DFT results

When Al8P5Bi2As (No. 6) is calculated with HSE, the mean atomic volume is 23.2 Å^3/atom.